Task: estimate the r²SCAN+rVV10 result for the (1110) surface plane of MgHg4S5 [I-4m2] (outermost layer MgHg4S5, subsurface MgHg4S5).
Answer: scalar surface stress ½ Tr f (positive if tensile) 0.2 N/m

Task: estimate the DFT (r2SCAN) result for the (001) surface of TbAgAs2 [Pnma] (ending in As over TbAgAs).
Answer: scalar surface stress ½ Tr f (positive if tensile) 0.4 N/m

Task: estimate the DFT (r2SCAN) result for the (100) surface plane of Li2AgSn [F-43m] (outermost layer a half layer of LiAg, subsurface LiSn).
Answer: scalar surface stress ½ Tr f (positive if tensile) 0.7 N/m

Task: estimate the DFT (r2SCAN) result for the (101) surface plane of tetragonal WSi2 [I4/mmm] (outermost layer Si, subsurface W).
Answer: scalar surface stress ½ Tr f (positive if tensile) 1.4 N/m

Task: estimate the DFT (r2SCAN) result for the (112) surface plane of CoIr [I41/amd] (outermost layer CoIr, subsurface CoIr).
Answer: scalar surface stress ½ Tr f (positive if tensile) 2.5 N/m

Q: What does DFT (r2SCAN) give for the (010) surface plane of double perovskite Sr2YIrO6 [P21/c] (outermost layer O, subsurface O and Sr)?
A: The scalar surface stress ½ Tr f (positive if tensile) is -0.3 N/m.

Q: What does DFT (r2SCAN) give for the (10-11) surface plane of Sc3C [R-3m] (outermost layer a half layer of Sc, subsurface Sc and C)?
A: The scalar surface stress ½ Tr f (positive if tensile) is 1.0 N/m.

Q: What does DFT (r2SCAN) give for the (110) surface of TbIr4B4 [P42/n] (ending in half a plane of Tb over B)?
A: The scalar surface stress ½ Tr f (positive if tensile) is 2.0 N/m.

Q: What does DFT (r2SCAN) give for the (001) surface plane of RbNaLi6Si2O8 [C2/m] (outermost layer Rb, subsurface 2 O)?
A: The scalar surface stress ½ Tr f (positive if tensile) is 0.2 N/m.

Q: What does DFT (r2SCAN) give for the (110) surface plane of CoPd2Te2 [Ibam] (outermost layer Pd, subsurface Te)?
A: The scalar surface stress ½ Tr f (positive if tensile) is -0.2 N/m.

Task: estimate the DFT (r2SCAN) result for the (001) surface plane of YCuZn [C2/m] (outermost layer YCu, subsurface Zn).
Answer: scalar surface stress ½ Tr f (positive if tensile) 0.2 N/m

Task: estimate the r²SCAN+U result for the (001) surface of K2Ni(H2P2O7)2·2H2O [P-1] (ending in O over H, O and HO).
Answer: scalar surface stress ½ Tr f (positive if tensile) 0.4 N/m